DFT results

Task: estimate the harmonic transition-state theory on rev-vdW-DF2 result for the reaction Cu(hfac)2* → Cu(CF3C(O)CC(CF3)O)(hfac)* + H* on Al-terminated θ-CuAl2(001) precovered with 0.5 hfac per nm² (1.83 nm² cell, hfac: hexafluoroacetylacetonate) (remark: this method missed its lab check on clean surfaces' barriers; an adsorbed state may be short-lived; it may split as it lands; the surface itself rearranges; may be too fast, as any rise to the separated fragments isn't counted).
Answer: log10 of the rate constant of the forward reaction in s⁻¹ at 200 °C -10.9, log10 of the rate constant of the forward reaction in s⁻¹ at 300 °C -6.6 and log10 of the rate constant of the forward reaction in s⁻¹ at 400 °C -3.6

Task: estimate the harmonic transition-state theory on rev-vdW-DF2 result for the surface step CH3CH(CH3)CH(CH3)CH3(ads) → CH3CH(CH3)C(CH3)CH3(ads) + H(ads) on CsCl-structured RuSi(110) with mixed Ru/Si termination (remark: this method missed its lab check on barriers; the barrier may be too low, as DFT didn't follow the whole path).
Answer: log10 of the rate constant of the forward reaction in s⁻¹ at 200 °C -1.4, log10 of the rate constant of the forward reaction in s⁻¹ at 300 °C 1.0, log10 of the rate constant of the forward reaction in s⁻¹ at 400 °C 2.6, log10 k_b (s⁻¹ per site, unit coverages) at 300 °C 6.6 and log10 of the fraction of gas-phase collisions with the surface that lead to reaction at 300 °C -10.4

Q: What does harmonic transition-state theory on r²SCAN+rVV10//rev-vdW-DF2 give for the reaction Rh(EtCp)(CO)2* → Rh(cyclo[C(CHCH3)CHCHCHCH])(CO)2* + H* on Rh(111) (remark: the same calculation in rev-vdW-DF2 missed its lab check on barriers; it probably has a faster way to split; the slab's lower magnetic state isn't used)?
A: The log10 of the rate constant of the forward reaction in s⁻¹ at 200 °C is 9.3, the log10 of the rate constant of the forward reaction in s⁻¹ at 300 °C is 9.9, the log10 of the rate constant of the forward reaction in s⁻¹ at 400 °C is 10.4 and the log10 of the fraction of gas-phase collisions with the surface that lead to reaction at 300 °C is 0.0.

Q: What does harmonic transition-state theory on RPBE//rev-vdW-DF2 give for the reaction cyclo[C(CH2CH3)(SiH)CHCHCHCH]* → cyclo[C(CH2CH3)(Si)CHCHCHCH]* + H* on Si-terminated IrSi(011) (axes b < a < c)?
A: The log10 of the rate constant of the forward reaction in s⁻¹ at 200 °C is 12.6, the log10 of the rate constant of the forward reaction in s⁻¹ at 300 °C is 12.7, the log10 of the rate constant of the forward reaction in s⁻¹ at 400 °C is 12.8 and the log10 k_b (s⁻¹ per site, unit coverages) at 300 °C is 12.1.

Q: What does harmonic transition-state theory on r²SCAN+rVV10//rev-vdW-DF2 give for the reaction C2H2* → 2 CH* on Si-terminated C49-TiSi2(021) (axes a < c < b) (remark: the same calculation in rev-vdW-DF2 missed its lab check on barriers)?
A: The log10 of the rate constant of the forward reaction in s⁻¹ at 200 °C is 6.5, the log10 of the rate constant of the forward reaction in s⁻¹ at 300 °C is 7.6, the log10 of the rate constant of the forward reaction in s⁻¹ at 400 °C is 8.5, the log10 k_b (s⁻¹ per site, unit coverages) at 300 °C is -1.8 and the log10 of the fraction of gas-phase collisions with the surface that lead to reaction at 300 °C is 0.0.

Q: What does harmonic transition-state theory on optB88-vdW//rev-vdW-DF2 give for the reaction Ni(Cp)* + H* → Ni* + CpH* on Ni/Si-terminated NiSi(111) (remark: the same calculation in rev-vdW-DF2 missed its lab check on barriers; the saddle is only one stage's, and another may be higher; DFT didn't follow the whole path)?
A: The log10(k_f/s⁻¹) at 200 °C, per site at unit coverages is -2.8, the log10(k_f/s⁻¹) at 300 °C, per site at unit coverages is 0.1, the log10(k_f/s⁻¹) at 400 °C, per site at unit coverages is 2.1 and the log10 k_b (s⁻¹ per site, unit coverages) at 300 °C is 3.9.

Task: estimate the harmonic transition-state theory on RPBE//rev-vdW-DF2 result for the conversion of Rh(cyclo[CCHCHCHCH])* to Rh* and cyclo[CCHCHCHCH]* on RhAl(110) with both Al and Rh in the terminating layer (remark: the saddle has no imaginary mode on a rigid slab).
Answer: log10 of the rate constant of the forward reaction in s⁻¹ at 200 °C 5.5, log10 of the rate constant of the forward reaction in s⁻¹ at 300 °C 6.8, log10 of the rate constant of the forward reaction in s⁻¹ at 400 °C 7.7 and log10 k_b (s⁻¹ per site, unit coverages) at 300 °C 12.5

Q: What does harmonic transition-state theory on RPBE//rev-vdW-DF2 give for the reaction Mo(Cp)* + H* → Mo* + CpH* on Mo/Si-terminated tetragonal MoSi2(110) (remark: the saddle has no imaginary mode on a rigid slab; the saddle is only one stage's, and another may be higher; DFT didn't follow the whole path)?
A: The log10(k_f/s⁻¹) at 200 °C, per site at unit coverages is -14.8, the log10(k_f/s⁻¹) at 300 °C, per site at unit coverages is -10.1, the log10(k_f/s⁻¹) at 400 °C, per site at unit coverages is -6.9 and the log10 k_b (s⁻¹ per site, unit coverages) at 300 °C is 8.3.

Q: What does harmonic transition-state theory on rev-vdW-DF2 give for NH3(ads) → NH2(ads) + H(ads) on Mo(110) at a N(CH3)2 precoverage of 2.7 nm⁻² (surface cell area 1.12 nm²) (remark: this method missed its lab check on clean surfaces' barriers)?
A: The log10 of the rate constant of the forward reaction in s⁻¹ at 200 °C is 7.9, the log10 of the rate constant of the forward reaction in s⁻¹ at 300 °C is 8.7, the log10 of the rate constant of the forward reaction in s⁻¹ at 400 °C is 9.2 and the log10 k_b (s⁻¹ per site, unit coverages) at 300 °C is -1.1.

Task: estimate the harmonic transition-state theory on optB88-vdW//rev-vdW-DF2 result for RuO_ads → Ru_ads + O_ads on the (10-11) surface of ruthenium (remark: the same calculation in rev-vdW-DF2 missed its lab check on barriers).
Answer: log10 of the rate constant of the forward reaction in s⁻¹ at 200 °C 10.8, log10 of the rate constant of the forward reaction in s⁻¹ at 300 °C 11.2, log10 of the rate constant of the forward reaction in s⁻¹ at 400 °C 11.5 and log10 k_b (s⁻¹ per site, unit coverages) at 300 °C 8.3

Q: What does harmonic transition-state theory on optB88-vdW//rev-vdW-DF2 give for the surface step NH3* + I* ⟶ NH2* + HI* on NiSi2(111) terminated by Si (remark: the same calculation in rev-vdW-DF2 missed its lab check on barriers; a lower minimum lies just before the saddle)?
A: The log10(k_f/s⁻¹) at 200 °C, per site at unit coverages is 4.4, the log10(k_f/s⁻¹) at 300 °C, per site at unit coverages is 6.2 and the log10(k_f/s⁻¹) at 400 °C, per site at unit coverages is 7.4.

Task: estimate the harmonic transition-state theory on RPBE//rev-vdW-DF2 result for the reaction CH2NC(CH3)NC* + O* → CHNC(CH3)NC* + OH* on Ir(111).
Answer: log10(k_f/s⁻¹) at 200 °C, per site at unit coverages 3.0, log10(k_f/s⁻¹) at 300 °C, per site at unit coverages 4.7, log10(k_f/s⁻¹) at 400 °C, per site at unit coverages 6.0 and log10 k_b (s⁻¹ per site, unit coverages) at 300 °C 5.1

Task: estimate the harmonic transition-state theory on RPBE//rev-vdW-DF2 result for Ti(NH)Br2* + H* -> Ti(NH)Br* + HBr* on N/Ti-terminated TiN (100) (remark: freeing the products takes more than this barrier; only an estimate, as no saddle converged; a reactant or product has no intact minimum).
Answer: log10(k_f/s⁻¹) at 200 °C, per site at unit coverages -10.8, log10(k_f/s⁻¹) at 300 °C, per site at unit coverages -6.6 and log10(k_f/s⁻¹) at 400 °C, per site at unit coverages -3.6

Q: What does harmonic transition-state theory on RPBE//rev-vdW-DF2 give for the reaction Ni(acac)* + O* → Ni* + CH3C(O)2CHC(CH3)O* on Ni(111) (acac: acetylacetonate) (remark: only an estimate, as no saddle converged)?
A: The log10(k_f/s⁻¹) at 200 °C, per site at unit coverages is -15.6, the log10(k_f/s⁻¹) at 300 °C, per site at unit coverages is -10.8, the log10(k_f/s⁻¹) at 400 °C, per site at unit coverages is -7.5 and the log10 k_b (s⁻¹ per site, unit coverages) at 300 °C is 10.9.

Task: estimate the harmonic transition-state theory on RPBE//rev-vdW-DF2 result for *HCO → *CH + *O over Pt(111).
Answer: log10 of the rate constant of the forward reaction in s⁻¹ at 200 °C -12.9, log10 of the rate constant of the forward reaction in s⁻¹ at 300 °C -8.6, log10 of the rate constant of the forward reaction in s⁻¹ at 400 °C -5.7 and log10 k_b (s⁻¹ per site, unit coverages) at 300 °C -1.2

Q: What does harmonic transition-state theory on r²SCAN+rVV10//rev-vdW-DF2 give for the reaction SiF2N(CH3)2* → SiFN(CH3)2* + F* on Si-terminated CoSi2(111) (remark: the same calculation in rev-vdW-DF2 missed its lab check on barriers)?
A: The log10 of the rate constant of the forward reaction in s⁻¹ at 200 °C is 2.7, the log10 of the rate constant of the forward reaction in s⁻¹ at 300 °C is 4.5, the log10 of the rate constant of the forward reaction in s⁻¹ at 400 °C is 5.8 and the log10 k_b (s⁻¹ per site, unit coverages) at 300 °C is 11.2.

Task: estimate the harmonic transition-state theory on optB88-vdW//rev-vdW-DF2 result for *SiF3CH3 → *SiF2CH3 + *F over W(110) (remark: the same calculation in rev-vdW-DF2 missed its lab check on barriers; DFT didn't follow the whole path).
Answer: log10 of the rate constant of the forward reaction in s⁻¹ at 200 °C 7.9, log10 of the rate constant of the forward reaction in s⁻¹ at 300 °C 8.6, log10 of the rate constant of the forward reaction in s⁻¹ at 400 °C 9.0, log10 k_b (s⁻¹ per site, unit coverages) at 300 °C 4.5 and log10 of the fraction of gas-phase collisions with the surface that lead to reaction at 300 °C -3.7

Task: estimate the harmonic transition-state theory on rev-vdW-DF2 result for the transfer of a single chlorine atom from adsorbed Al(N(CH3)2)Cl2 to the aluminum-terminated RuAl(100) surface leaving adsorbed Al(N(CH3)2)Cl (remark: this method missed its lab check on barriers).
Answer: log10 of the rate constant of the forward reaction in s⁻¹ at 200 °C 7.4, log10 of the rate constant of the forward reaction in s⁻¹ at 300 °C 8.5, log10 of the rate constant of the forward reaction in s⁻¹ at 400 °C 9.2, log10 k_b (s⁻¹ per site, unit coverages) at 300 °C 12.0 and log10 of the fraction of gas-phase collisions with the surface that lead to reaction at 300 °C 0.0

Task: estimate the harmonic transition-state theory on r²SCAN+rVV10//rev-vdW-DF2 result for *SiH3CH3 → *SiH2CH3 + *H over Cu(111) (remark: the same calculation in rev-vdW-DF2 missed its lab check on barriers).
Answer: log10 of the rate constant of the forward reaction in s⁻¹ at 200 °C 12.9, log10 of the rate constant of the forward reaction in s⁻¹ at 300 °C 12.9, log10 of the rate constant of the forward reaction in s⁻¹ at 400 °C 12.9, log10 k_b (s⁻¹ per site, unit coverages) at 300 °C 8.4 and log10 of the fraction of gas-phase collisions with the surface that lead to reaction at 300 °C 0.0

Task: estimate the harmonic transition-state theory on r²SCAN+rVV10//rev-vdW-DF2 result for the reaction CH2C(O)CHC(C)O* → CH2C(O)CHCC* + O* on Co(0001) (remark: the same calculation in rev-vdW-DF2 missed its lab check on barriers; its magnetic state may differ from rev-vdW-DF2's).
Answer: log10 of the rate constant of the forward reaction in s⁻¹ at 200 °C 4.0, log10 of the rate constant of the forward reaction in s⁻¹ at 300 °C 5.7, log10 of the rate constant of the forward reaction in s⁻¹ at 400 °C 6.8 and log10 k_b (s⁻¹ per site, unit coverages) at 300 °C 1.8

Q: What does harmonic transition-state theory on RPBE//rev-vdW-DF2 give for the splitting of the PtI adsorbate into platinum and iodine adatoms on the silicon-terminated (011) face of PtSi (unit-cell edges b < a < c)?
A: The log10 of the rate constant of the forward reaction in s⁻¹ at 200 °C is 5.8, the log10 of the rate constant of the forward reaction in s⁻¹ at 300 °C is 6.9, the log10 of the rate constant of the forward reaction in s⁻¹ at 400 °C is 7.7 and the log10 k_b (s⁻¹ per site, unit coverages) at 300 °C is 11.4.

Q: What does harmonic transition-state theory on optB88-vdW//rev-vdW-DF2 give for the reaction Mo(NH)Br3* → Mo(HBr)NBr2* on Mo/N-terminated β-Mo2N(001) (remark: the same calculation in rev-vdW-DF2 missed its lab check on barriers; the program warned about an electronic state)?
A: The log10 of the rate constant of the forward reaction in s⁻¹ at 200 °C is -12.9, the log10 of the rate constant of the forward reaction in s⁻¹ at 300 °C is -8.1 and the log10 of the rate constant of the forward reaction in s⁻¹ at 400 °C is -4.8.

Task: estimate the harmonic transition-state theory on r²SCAN+rVV10//rev-vdW-DF2 result for MoO* dissociation to Mo* and O* on the Si-terminated Mo3Si(110) surface (remark: the same calculation in rev-vdW-DF2 missed its lab check on barriers; the saddle has no imaginary mode on a rigid slab).
Answer: log10 of the rate constant of the forward reaction in s⁻¹ at 200 °C 2.8, log10 of the rate constant of the forward reaction in s⁻¹ at 300 °C 4.5, log10 of the rate constant of the forward reaction in s⁻¹ at 400 °C 5.8 and log10 k_b (s⁻¹ per site, unit coverages) at 300 °C 10.2

Task: estimate the harmonic transition-state theory on RPBE//rev-vdW-DF2 result for the surface reaction CH3N(C)CH2CH2N(C)CH3_ads → CH3N(C)CH2CH2N(C)CH2_ads + H_ads on CoAl(110), Al/Co termination.
Answer: log10 of the rate constant of the forward reaction in s⁻¹ at 200 °C -1.6, log10 of the rate constant of the forward reaction in s⁻¹ at 300 °C 1.0, log10 of the rate constant of the forward reaction in s⁻¹ at 400 °C 2.8 and log10 k_b (s⁻¹ per site, unit coverages) at 300 °C 4.6

Task: estimate the harmonic transition-state theory on RPBE//rev-vdW-DF2 result for the dissociation of Al(N(CH3)2)2I* into Al(N(CH3)2)I* and N(CH3)2* on Al-terminated γ-TiAl(110).
Answer: log10 of the rate constant of the forward reaction in s⁻¹ at 200 °C 5.7, log10 of the rate constant of the forward reaction in s⁻¹ at 300 °C 7.0, log10 of the rate constant of the forward reaction in s⁻¹ at 400 °C 7.9, log10 k_b (s⁻¹ per site, unit coverages) at 300 °C 5.3 and log10 of the fraction of gas-phase collisions with the surface that lead to reaction at 300 °C -1.6

Task: estimate the harmonic transition-state theory on r²SCAN+rVV10//rev-vdW-DF2 result for NiCl2* + Al* → AlCl* + NiCl* on the Al/Ni-terminated NiAl(110) surface (remark: the same calculation in rev-vdW-DF2 missed its lab check on barriers; a lower minimum lies just before the saddle).
Answer: log10(k_f/s⁻¹) at 200 °C, per site at unit coverages 12.0, log10(k_f/s⁻¹) at 300 °C, per site at unit coverages 12.1 and log10(k_f/s⁻¹) at 400 °C, per site at unit coverages 12.1

Task: estimate the harmonic transition-state theory on r²SCAN+rVV10//rev-vdW-DF2 result for the surface reaction CCCCC(a) → CCC(a) + C2(a) over Ni-terminated Ni2Si(100) (δ phase, axes b < a < c) (remark: the same calculation in rev-vdW-DF2 missed its lab check on barriers; the surface itself rearranges).
Answer: log10 of the rate constant of the forward reaction in s⁻¹ at 200 °C -3.5, log10 of the rate constant of the forward reaction in s⁻¹ at 300 °C -0.8, log10 of the rate constant of the forward reaction in s⁻¹ at 400 °C 1.2 and log10 k_b (s⁻¹ per site, unit coverages) at 300 °C 1.5

Q: What does harmonic transition-state theory on optB88-vdW//rev-vdW-DF2 give for the reaction Sc(C2H5)Cp2* + H* → ScCp2* + C2H6* on Al/Sc-terminated Al3Sc(111) (remark: the same calculation in rev-vdW-DF2 missed its lab check on barriers)?
A: The log10(k_f/s⁻¹) at 200 °C, per site at unit coverages is 3.2, the log10(k_f/s⁻¹) at 300 °C, per site at unit coverages is 5.0, the log10(k_f/s⁻¹) at 400 °C, per site at unit coverages is 6.3 and the log10 k_b (s⁻¹ per site, unit coverages) at 300 °C is -0.6.

Task: estimate the harmonic transition-state theory on optB88-vdW//rev-vdW-DF2 result for scission of surface-bound CHOH into surface-bound CH and OH on the Si/Ti termination of Ti5Si3(0001) (remark: the same calculation in rev-vdW-DF2 missed its lab check on barriers; the program warned about an electronic state).
Answer: log10 of the rate constant of the forward reaction in s⁻¹ at 200 °C 12.6, log10 of the rate constant of the forward reaction in s⁻¹ at 300 °C 12.7, log10 of the rate constant of the forward reaction in s⁻¹ at 400 °C 12.8 and log10 k_b (s⁻¹ per site, unit coverages) at 300 °C -9.5

Q: What does harmonic transition-state theory on RPBE//rev-vdW-DF2 give for surface decomposition of WBr3* to WBr2* + Br* on the Si termination of tetragonal-phase WSi2(112)?
A: The log10 of the rate constant of the forward reaction in s⁻¹ at 200 °C is 10.7, the log10 of the rate constant of the forward reaction in s⁻¹ at 300 °C is 11.0, the log10 of the rate constant of the forward reaction in s⁻¹ at 400 °C is 11.2 and the log10 k_b (s⁻¹ per site, unit coverages) at 300 °C is 6.8.

Q: What does harmonic transition-state theory on optB88-vdW//rev-vdW-DF2 give for the reaction C2H6* → C2H5* + H* on Si-terminated NbSi2(10-12) (remark: the same calculation in rev-vdW-DF2 missed its lab check on barriers)?
A: The log10 of the rate constant of the forward reaction in s⁻¹ at 200 °C is -0.2, the log10 of the rate constant of the forward reaction in s⁻¹ at 300 °C is 1.7, the log10 of the rate constant of the forward reaction in s⁻¹ at 400 °C is 3.0, the log10 k_b (s⁻¹ per site, unit coverages) at 300 °C is 0.3 and the log10 of the fraction of gas-phase collisions with the surface that lead to reaction at 300 °C is -9.9.

Task: estimate the harmonic transition-state theory on optB88-vdW//rev-vdW-DF2 result for Al–Br bond cleavage in Al(CH3CH(CH2)CH3)3Br* to give Al(CH3CH(CH2)CH3)3* and Br* on the Al-terminated (110) surface of Al3Ti (remark: the same calculation in rev-vdW-DF2 missed its lab check on barriers).
Answer: log10 of the rate constant of the forward reaction in s⁻¹ at 200 °C 8.3, log10 of the rate constant of the forward reaction in s⁻¹ at 300 °C 9.2, log10 of the rate constant of the forward reaction in s⁻¹ at 400 °C 9.9 and log10 k_b (s⁻¹ per site, unit coverages) at 300 °C 10.6